beta-gallium sesquioxide, tungsten incorporated on the gallium sublattice, charge +1, spin 1, on the Ga site with 6 O at a mean 2.00 Å, about C1 symmetry, nucleus: Ga with 6 O at 1.91 to 2.14 Å, 3.16 Å from the atom with the most spin; HSE06 (remark: the isotropic part lacks core polarization); isotropic ⁶⁹Ga hyperfine coupling a 72.9 MHz; axial ⁶⁹Ga hyperfine coupling b (A∥ = a + 2b) 1.31 MHz
wurtzite GaN [P63mc], Sc on Ga's site next to Zn on Ga's site, charge 0, spin 1/2, about Cs symmetry, nucleus: Ga with 4 N at 1.94 to 1.95 Å, 4.43 Å from the atom with the most spin, mean of 2 alike; HSE06 (remark: the isotropic part lacks core polarization); isotropic ⁶⁹Ga hyperfine coupling a -11.3 MHz; axial ⁶⁹Ga hyperfine coupling b (A∥ = a + 2b) 0.81 MHz
gallium monophosphide (GaP), silicon incorporated on the gallium sublattice next to oxygen incorporated on the phosphorus sublattice, charge +1, spin 1/2, about Cs symmetry, nucleus: Ga with 4 P at 2.36 to 2.37 Å, 3.78 Å from the atom with the most spin, mean of 2 alike; r2SCAN on HSE06 geometries (remark: this charge is never the stable one; the isotropic part lacks core polarization; in a test radical the isotropic part was over 25% off the all-electron value); isotropic ⁶⁹Ga hyperfine coupling a 72.1 MHz; axial ⁶⁹Ga hyperfine coupling b (A∥ = a + 2b) 3.81 MHz
zinc-blende GaAs [F-43m], Cr on Ga's site, charge -1, spin 2, about Cs symmetry, nucleus: Ga with 4 As at 2.41 to 2.46 Å, 4.07 Å from the atom with the most spin, mean of 2 alike; DD-PBE0 on HSE06 geometries (remark: the isotropic part lacks core polarization); isotropic ⁶⁹Ga hyperfine coupling a 30.1 MHz; axial ⁶⁹Ga hyperfine coupling b (A∥ = a + 2b) 0.68 MHz